Crystal  Symmetry  System  Functional  Remark  Result
Mg0.35Zn0.65WO4  #13  randomly mixed alloy  r²SCAN  -  ΔE_mix -0.3 meV per atom; mixing enthalpy interaction parameter -0.007 eV per shared site; density 7.55 g cm⁻³; excess volume relative to Vegard's law 0.0 %
CuAl(Te0.75S0.25)2  #122  randomly mixed alloy  r2SCAN+rVV10  -  atomic volume 24.6 Å³ per atom
orthorhombic SnTe  #62  missing tellurium atom  DD-RSH-CAM  further charges may be stable  (+2/0) transition level above the valence band 0.24 eV; (+2/0) transition level below the conduction band 0.11 eV
(1 0 1) tetragonal Cu2AuGaTe4 surface  #121  a half layer of Au termination above Te  r2SCAN+rVV10  -  half the trace of the surface stress tensor (tensile positive) 0.8 N/m
cubic In4AsP3  #215  nitrogen replacing phosphorus, in the growth limit that most favours this defect  r2SCAN+rVV10 with HSE06 band edges  -  formation energy with the Fermi level at midgap 1.53 eV
(1 2 0) orthorhombic ZnAlON surface  #29  ZnAlON termination above ZnAlON, from the bulk band edges  HSE  -  ionization energy 6.70 eV
(0 1 0) monoclinic MnAl4 surface  #8  Al termination above Al and Al  r²SCAN  -  work function Φ 4.07 eV
ZnTe  -  complex formed by a missing zinc atom and a missing zinc atom  r²SCAN  v_Zn–v_Zn can rearrange into a lower defect  (-2/-3) triple acceptor level above the valence band 0.71 eV; (-3/-4) transition level above the valence band 1.45 eV
(1 1 -1) monoclinic MnF3 surface  #15  F termination above 2 F  r2SCAN+U  -  γ_surf 0.38 J/m²
tetragonal Mg2ZnN2  #139  missing zinc atom, chemical potential limit: equilibrium with host decomposition phases  r2SCAN with HSE06 band edges  further charges may be stable  defect formation energy of the +4 charge state for EF at the valence band edge -0.26 eV; defect formation energy of the +3 charge state for EF at the valence band edge -0.16 eV; defect formation energy of the +2 charge state for EF at the valence band edge 0.34 eV; defect formation energy of the +1 charge state for EF at the valence band edge 1.52 eV; defect formation energy of the 0 charge state for EF at the valence band edge 2.79 eV; defect formation energy of the -1 charge state for EF at the valence band edge 4.02 eV
Sr2Bi2O2S3  C2/m  Eu on Bi's site, in the growth that favours it most  r2SCAN with HSE06 band edges  -  formation energy with the Fermi level at midgap 0.60 eV
(10-10) hexagonal Y3CuSnS7 surface  #173  S termination above S and Y  r²SCAN  -  half the trace of the surface stress tensor (tensile positive) 1.1 N/m